crystal  symmetry  case  theory  result
SrAuIn  Pnma  (100) facet, 3.8 Å film  DFT (PBEsol)  N(E) within ~0.2 eV of E<sub>F</sub> 0.843 states/eV per atom
ScZnIn<sub>2</sub>  Cmcm  (001) facet, 12.4 Å film  hybrid DFT (HSE06)  N(E) within ~0.2 eV of E<sub>F</sub> 0.565 states/eV per atom
AuPd2InSn2  -  (10-10) film, about 12 Å thick (on the ordered crystal's own axes), with Bi for the outermost Sn  rev-vdW-DF2  N(E) within ~0.2 eV of E<sub>F</sub> 0.322 states/eV per atom
YPt2Al  P63/mmc  -  DFT (PBEsol)  N(E) within ~0.2 eV of E<sub>F</sub> 0.502 states/eV per atom; polycrystalline shear modulus in the Voigt-Reuss-Hill approximation 52.56 GPa; Young's modulus (Voigt–Reuss–Hill average) 140.5 GPa; single-crystal elastic constant C11 219.9 GPa; single-crystal elastic constant C12 133.7 GPa; single-crystal elastic constant C13 97.11 GPa